Computed values

| Crystal | Symmetry | Theory | Shortest distance between indium and a neighbouring atom [Å] |
|---|---|---|---|
| monoclinic calcium indium oxide (Ca₂In₂O₅) | C2/c | DFT (PBEsol) | 2.022 |